{"formula": "TiZrO4", "sg": "P4/nbm", "xc": "DFT (PBE)", "mean electron effective mass [electron masses]": 3.15}
{"formula": "Sb6SSe4Te4", "sg": "Cm, monoclinic", "case": "freestanding sheet, 1 layer", "xc": "rVV10", "mean electron effective mass [electron masses]": 0.11}
{"formula": "BiTeI", "sg": "P6_3mc, hexagonal", "case": "freestanding sheet, 1 layer", "xc": "r2SCAN+D4", "mean electron effective mass [electron masses]": 0.21}
{"formula": "Ca2Cd2SbAsI2", "sg": "Fmm2, orthorhombic", "xc": "PBE+D3(BJ)", "mean electron effective mass [electron masses]": 0.22}
{"formula": "Li2InGaO4", "sg": "P-3m1, trigonal", "xc": "DFT (r2SCAN)", "mean electron effective mass [electron masses]": 0.32}
{"formula": "SnPtS2Se2", "sg": "P2/m, monoclinic", "case": "freestanding sheet, 1 layer", "xc": "rev-vdW-DF2", "mean electron effective mass [electron masses]": 0.46}
{"formula": "CdI2-type HfSe2", "case": "freestanding sheet, 1 layer", "xc": "optB88-vdW", "mean electron effective mass [electron masses]": 0.32}
{"formula": "AlGaSb2", "sg": "Cm, monoclinic", "xc": "PBE+D3(BJ)", "mean electron effective mass [electron masses]": 0.05}
{"formula": "B2NP", "sg": "R3m, rhombohedral", "xc": "DFT (PBEsol)", "remark": "doubtful: the gap is so narrow that the bands may be inverted", "mean electron effective mass [electron masses]": 0.39}
{"formula": "InGa3Al2P6", "sg": "C2, monoclinic", "xc": "DFT (r2SCAN)", "remark": "doubtful", "mean electron effective mass [electron masses]": 0.37}
{"formula": "ScVAs2Br2", "sg": "Pm, monoclinic", "xc": "rev-vdW-DF2", "remark": "doubtful", "mean electron effective mass [electron masses]": 2.03}
{"formula": "GaAlTe2", "sg": "P3m1, trigonal", "xc": "PBE+D3", "mean electron effective mass [electron masses]": 0.36}
{"formula": "H4MgCdO4", "sg": "C2/m, monoclinic", "case": "freestanding sheet, 2 layers", "xc": "PBE+D3(BJ)", "mean electron effective mass [electron masses]": 0.45}
{"formula": "Ge2NI", "sg": "Pmn2_1, orthorhombic", "xc": "DFT (LDA)", "mean electron effective mass [electron masses]": 0.33}
{"formula": "MgCd3SSe3", "sg": "R3m, rhombohedral", "xc": "DFT (PBEsol)", "mean electron effective mass [electron masses]": 0.10}
{"formula": "Li4Cd2SiGeO8", "sg": "C2, monoclinic", "xc": "DFT (PBE)", "mean electron effective mass [electron masses]": 0.45}
{"formula": "ScInAl2N4", "sg": "P2/m, monoclinic", "xc": "DFT (PBEsol)", "remark": "doubtful", "mean electron effective mass [electron masses]": 0.54}
{"formula": "HfGeO4", "sg": "P2/c, monoclinic", "xc": "WC", "mean electron effective mass [electron masses]": 0.51}
{"formula": "LaY2H6F3", "sg": "R-3m, rhombohedral", "xc": "revPBE", "mean electron effective mass [electron masses]": 0.31}
{"formula": "SnZnSSe", "sg": "R3m, rhombohedral", "xc": "MS2", "mean electron effective mass [electron masses]": 0.42}
{"formula": "SnSiS2Se2", "sg": "C2, monoclinic", "xc": "DFT (LDA)", "remark": "doubtful", "mean electron effective mass [electron masses]": 0.66}
{"formula": "Sc2Ga3AlN6", "sg": "Cm", "xc": "DFT (PBEsol)", "mean electron effective mass [electron masses]": 0.24}
{"formula": "SiGe5N8", "sg": "R-3m, rhombohedral", "xc": "DFT (PBEsol)", "mean electron effective mass [electron masses]": 0.40}
{"formula": "YSc3In4Al4N12", "sg": "P3m1, trigonal", "xc": "DFT (r2SCAN)", "mean electron effective mass [electron masses]": 0.58}